First-principles data

Formula, Symmetry, Method, Remark, Result
Ga3Co8Mn3Sc10, R-3m, r²SCAN, the magnetic order is undecided, magnetic moment 0.00 μB per atom
CrSrTeO6, C2/c, r²SCAN+U+rVV10, -, mean atomic volume 13.4 Å3/atom
RuSc2B6, Cmmm, PBE, -, magnetic moment 0.00 μB per atom
Mn2NiLi3F12, I41md, r²SCAN+U, -, largest altermagnetic band splitting 0.30 eV; average altermagnetic spin splitting 0.117 eV; altermagnetic (AM) stabilisation energy ΔE = min(E_non-AM) − min(EAM) 0.3 meV per magnetic atom